Calculated properties

Compound & Space group & System & Method & Remark & Result \\
\hline
PbSiGe$_2$ & P3m1 & - & PBEsol & - & density of states within about 0.2 eV of the Fermi energy 0.208 states/eV per atom \\
TiIrO$_4$ (100) surface & I$\bar{4}$m2 & 3.9 Å thick film & PBE & - & density of states within about 0.2 eV of the Fermi energy 0.500 states/eV per atom \\
RuCo$_3$Al$_4$ & P4/mmm & - & PBEsol & - & density of states within about 0.2 eV of the Fermi energy 0.396 states/eV per atom \\
CoFe (010) surface & Cmmm & 4.0 Å thick film & LDA & - & density of states within about 0.2 eV of the Fermi energy 1.032 states/eV per atom; spin polarization P close to the Fermi level -60.35 %; maximum site-projected spin moment 2.704 μ_B \\
IrPd3 & P-3m1 & (10-10) surface, 4.7 Å film & LDA & - & density of states within about 0.2 eV of the Fermi energy 1.407 states/eV per atom \\
YAlGe (100) surface & Cmcm & 6.1 Å thick film & PBE & - & density of states within about 0.2 eV of the Fermi energy 0.480 states/eV per atom \\
Zr$_2$Au & I4/mmm & - & LDA & - & density of states within about 0.2 eV of the Fermi energy 0.537 states/eV per atom; mean magnitude of the group velocity on the Fermi surface 4.176 10⁵ m/s \\
CoNiGeSi (001) surface & P2$_1$ & 9.1 Å thick film & PBE & - & density of states within about 0.2 eV of the Fermi energy 0.454 states/eV per atom \\
FeCoB$_2$ & Pmc2$_1$ & - & r²SCAN & - & density of states within about 0.2 eV of the Fermi energy 0.359 states/eV per atom; spin polarization P close to the Fermi level -45.24 %; maximum site-projected spin moment 1.522 μ_B \\
Ti$_2$CoCu (010) surface & P2$_1$/m & 9.0 Å thick film & LDA & - & density of states within about 0.2 eV of the Fermi energy 0.994 states/eV per atom \\
PdAuSn$_8$ & C222 & - & PBEsol & doubtful & density of states within about 0.2 eV of the Fermi energy 0.422 states/eV per atom \\
La2HgPbSi2 & Imm2 & (010) surface, 6.8 Å film & PBEsol & - & density of states within about 0.2 eV of the Fermi energy 0.658 states/eV per atom \\
TaWMo & - & (010) film, about 14 Å thick (on the ordered crystal's own axes), with Ti for the outermost Mo & PBE & - & density of states within about 0.2 eV of the Fermi energy 1.119 states/eV per atom \\
MgIn & P4/mmm & (110) surface, 6.9 Å film & PW91 & - & density of states within about 0.2 eV of the Fermi energy 0.609 states/eV per atom \\
MgCuSe2 & Pmn21 & (100) surface, 4.0 Å film & LDA & - & density of states within about 0.2 eV of the Fermi energy 0.641 states/eV per atom \\
CdO (cadmium monoxide) & - & (110) slab, around 9 angstroms thick, outermost cadmium swapped out for copper & WC & - & density of states within about 0.2 eV of the Fermi energy 0.537 states/eV per atom; maximum site-projected spin moment 0.000 μ_B \\